Simulation summary

Task: estimate the LDA result for Fe2Se3 (R-3c).
Answer: electronic density of states near the Fermi level (within about 0.2 eV) 0.732 states/eV per atom

Task: estimate the GGA-PBEsol result for ordered Zn0.5Cd0.5O (P4/mmm).
Answer: electronic density of states near the Fermi level (within about 0.2 eV) 0.121 states/eV per atom